{"compound": "(TiO2)0.87(PbO)0.13 glass", "method": "r2SCAN with HSE06's shift", "remark": "a learned potential made the glass", "calculated Tauc gap [eV]": 3.83, "refractive index at 633 nm": 2.405}
{"compound": "Y0.38Al0.34Hf0.28O0.753N0.591 glass", "method": "r2SCAN with HSE06's shift", "remark": "a learned potential made the glass", "calculated Tauc gap [eV]": 3.74, "refractive index at 633 nm": 2.204}
{"compound": "amorphous Hf59Y31Ta10 oxide", "method": "r2SCAN with HSE06's shift", "remark": "a learned potential made the glass", "calculated Tauc gap [eV]": 5.15, "refractive index at 633 nm": 2.075}
{"compound": "(Bi2O3)0.481(PbO)0.37(TiO2)0.148 glass", "method": "r2SCAN+rVV10", "remark": "a learned potential made the glass", "density [g/cm³]": 7.962, "Young's modulus [GPa]": 37.1, "mean coordination of the cations": 4.72, "mean bond length [Å]": 2.242, "formation energy [eV/atom]": -1.51}
{"compound": "amorphous Hf50Ge27Nb16Si7 oxide", "method": "r2SCAN with HSE06's shift", "remark": "a learned potential made the glass", "calculated Tauc gap [eV]": 4.62, "refractive index at 633 nm": 1.975}
{"compound": "(GeO2)0.5(TiO2)0.5 glass", "method": "r2SCAN meta-GGA", "remark": "a learned potential made the glass", "static dielectric constant": 12.7}
{"compound": "(Al2O3)0.587(HfO2)0.222(SrO)0.19 glass", "method": "r2SCAN meta-GGA", "remark": "a learned potential made the glass", "static dielectric constant": 9.79}
{"compound": "Ge20As44Se36 glass (at.%)", "method": "r2SCAN with HSE06's shift", "remark": "a learned potential made the glass", "refractive index at 1550 nm": 3.236}
{"compound": "(HfO2)0.581(TiO2)0.302(Al2O3)0.061(La2O3)0.056 glass", "method": "r2SCAN with HSE06's shift", "remark": "a learned potential made the glass", "calculated Tauc gap [eV]": 4.47, "refractive index at 633 nm": 2.089}
{"compound": "amorphous Zn48Ga35Sn17 oxide", "method": "r2SCAN meta-GGA", "remark": "a learned potential made the glass", "static dielectric constant": 15.0}
{"compound": "amorphous Si76Sr24 oxynitride with 55% N", "method": "r2SCAN+rVV10", "remark": "a learned potential made the glass", "density [g/cm³]": 3.238, "Young's modulus [GPa]": 113, "mean coordination of the cations": 4.66, "mean bond length [Å]": 2.055, "formation energy [eV/atom]": -2.00}
{"compound": "Si46Te54 glass (at.%)", "method": "r2SCAN with HSE06's shift", "remark": "a learned potential made the glass; this method failed a lab check: Tauc gap, between like materials", "calculated Tauc gap [eV]": 1.17}